| compound | space group | system | theory | remark | result |
|---|---|---|---|---|---|
| Mg<sub>15</sub>PTe<sub>16</sub> | R3m | - | TASK | - | largest single-site spin moment (m<sub>max</sub>) 0.335 μB |
| Mg2VI6 | P-31m | - | HSE06+D3 | - | largest single-site spin moment (m<sub>max</sub>) 2.672 μB |
| GaInO<sub>4</sub>Zn | R3m | Re<sub>Ga</sub>, site fraction 1/4 | DFT-HSE06 | doubtful: differences from other cells or methods may come from unequal k-meshes, smearings or other settings | largest single-site spin moment (m<sub>max</sub>) 2.079 μB |
| BaO<sub>8</sub>V<sub>3</sub> | P2<sub>1</sub>/m | - | WC | - | largest single-site spin moment (m<sub>max</sub>) 0.783 μB |
| F<sub>6</sub>Mn<sub>2</sub>Sn | P-31m | - | DFT (LDA) | - | largest single-site spin moment (m<sub>max</sub>) 4.846 μB |
| CCr<sub>2</sub>Hf<sub>4</sub>N<sub>5</sub> | P-3m1 | V<sub>N</sub><sup>×</sup> (next to 6 Cr), 48-atom simulation cell | DFT-HSE06 | - | largest single-site spin moment (m<sub>max</sub>) 2.604 μB |
| LiMnCl3 | R-3 | - | DFT (LDA) | - | largest single-site spin moment (m<sub>max</sub>) 4.264 μB |
| CmCd3O4 | Pm-3m | - | LDA+U+SOC | - | largest single-site spin moment (m<sub>max</sub>) 6.383 μB; maximum magnitude of the site-projected orbital moment 0.117 μB |